crystal; space group; functional; remark; energy of mixing from Ag3InTiSe4 and Cu3InTiSe4 in the P-43m structure [meV/atom]
TiInAg2CuSe4; P-42m; M06-SX; doubtful: it includes the strain energy of another functional's geometry; -19.37